r2SCAN+rVV10 predicts that orthorhombic BrS2Ta (space group Cmcm, #63) has a conduction-band effective mass of 0.74 m_0.

r2SCAN shifted to the HSE06 gap gives Cs2Tl2ZnF6 (space group C2/m) a photon energy at which the direct absorption coefficient reaches 1 μm⁻¹ of 5.10 eV, a calculated offset of the absorption onset above the band gap of 0.36 eV, a photon energy at which the direct absorption coefficient reaches 10 μm⁻¹ of 5.44 eV, a linear absorption coefficient (direct transitions, 589 nm) of 0.00 per μm and an ideal PCE at 0.5 μm absorber thickness (direct transitions only) of 0.0 %.

r²SCAN predicts that Ti3Mn2Ga (space group P4/mmm) has a shear modulus of 78.1 GPa, a Young's modulus E of 202 GPa, a Poisson ratio (ν) of 0.30, a crystallographic density Dx of 6.43 g cm⁻³, a bulk modulus of 166 GPa and a universal anisotropic index of 0.21.

r2SCAN+U gives β-NaO7P2Ti an opposite-spin valence band edge below the VBM of 2.64 eV and an opposite-spin CBM relative to the overall CBM of 0.64 eV.

r²SCAN predicts that cubic Sr-Pd-In compound SrPd4In (space group F-43m, #216) has a λ at the reflectance dip of 560 nm and a minimum reflectance of the dip of 61 %.

r2SCAN shifted to the HSE06 gap gives monoclinic CaClLiMoO4 (space group P2_1/m, #11) a photon energy at which the direct absorption coefficient reaches 1 μm⁻¹ of 5.78 eV, a calculated offset of the absorption onset above the band gap of 0.16 eV, a photon energy at which the direct absorption coefficient reaches 10 μm⁻¹ of 5.98 eV, a linear absorption coefficient (direct transitions, 589 nm) of 0.00 per μm and an ideal PCE at 0.5 μm absorber thickness (direct transitions only) of 0.0 %.

r²SCAN predicts that EuPtAl2Ge (space group I4mm) has a Fermi-level DOS projected onto Eu 5d orbitals (per eV per Eu atom) of 0.42, a Fermi-level DOS projected onto Eu 4f orbitals (per eV per Eu atom) of 1.00, a Fermi-level DOS projected onto Pt 5d orbitals (per eV per Pt atom) of 0.18, a Fermi-level DOS projected onto Al 3p orbitals (per eV per Al atom) of 0.24, a Fermi-level DOS projected onto Ge 4s orbitals (per eV per Ge atom) of 0.017 and a Fermi-level DOS projected onto Ge 4p orbitals (per eV per Ge atom) of 0.31.

r2SCAN+rVV10 gives K3AsBr6 (space group P21/c) an E above hull of 23 meV per atom, an atomization energy per atom of 2.84 eV atom⁻¹ and a crystallographic density Dx of 3.39 g cm⁻³.

r2SCAN+rVV10 gives monoclinic Cl4F2RuTl2 (space group C2/m, #12) a mean Ru spin moment together with the spin it induces in its surroundings of 2 μB.

r²SCAN gives tetragonal Ca-Mg-In compound CaMg4In2 (space group P4_2/mnm, #136) a bare intraband plasma frequency ħω_p of 3.51 eV, a minimum unscreened ħω_p over polarizations of 3.34 eV, a lowest plasmon energy of 11.07 eV, a negative of the ratio of the real to the imaginary part of the permittivity at 633 nm of 0.52, an absorptance averaged over the solar spectrum in the opaque limit of 29 % and a T_vis of a 10 nm film of 19 %.

r²SCAN predicts that monoclinic La-Cu-In compound La3Cu4In2 (space group C2/m, #12) has a real part of the dielectric constant at a wavelength of 633 nm of -7.1 and an optical dielectric constant (imaginary part, 633 nm) of 18.

r²SCAN predicts that tetragonal Zr-Cu-Al compound ZrCu2Al2 (space group P4/nmm, #129) has a calculated bandgap of 0.00 eV.

r2SCAN+rVV10 predicts that RbLaTeCl2 (space group Cmcm) has a nearest-neighbour La–Cl distance of 2.74 angstrom, a nearest-neighbour Rb–Cl distance of 3.25 angstrom and a nearest-neighbour La–Te distance of 3.26 angstrom.

r²SCAN predicts that WCr3B2 (space group Fmm2) has a CIELAB lightness L* of 80, a redness (a*) of 1, a color parameter b* of 3 and a CIELAB chroma of 3.

HSE06 predicts that LaY7O12 (space group C2/c) has a calculated minimum direct energy gap of 5.61 eV and a calculated SOC-corrected band gap of 5.55 eV.

r²SCAN predicts that Ti3SiN (space group Cmcm) has a Ti 3d orbital occupancy per atom of 2.9, a titanium 3d band centre (filled states only, Fermi level at zero) of -2.13 eV, a Si 3p orbital occupancy per atom of 3.1, a silicon 3p band centre (filled states only, Fermi level at zero) of -3.17 eV, a N 2p orbital occupancy per atom of 4.1 and a nitrogen 2p band centre (filled states only, Fermi level at zero) of -5.23 eV.